DFT results

[PBEsol] Ca2Zn7Ga (space group P-4m2): bulk modulus B = 63 GPa
[PBEsol] Al5P4As (space group Cm): bulk modulus B = 84 GPa
[SevenNet-0 (machine-learned potential)] Al3PAs2 (space group Cmc21): bulk modulus B = 77 GPa
[HSE06] Ti7VC4 (space group R3m): bulk modulus B = 160 GPa
[r2SCAN] BaSrH2Br4 (space group Pm): bulk modulus B = 21 GPa
[PBEsol] ZrTiCo2Ni12 (space group I4/mmm): bulk modulus B = 212 GPa
[PBEsol] In4Ga4As5Sb3 (space group Amm2): bulk modulus B = 55 GPa
[PET-OMat-S (machine-learned potential)] V3B3C (space group Cmcm): bulk modulus B = 267 GPa
[PET-OMAD-S (machine-learned potential)] TiIrCuAl (space group F-43m): bulk modulus B = 179 GPa
[PBEsol] MgIrSn (space group P4/nmm): bulk modulus B = 96 GPa
[PBEsol] MnAu3 (space group I4/mmm): bulk modulus B = 159 GPa
[PET-OMat-S (machine-learned potential)] Hf3Ni2SiGe3 (space group Cm): bulk modulus B = 145 GPa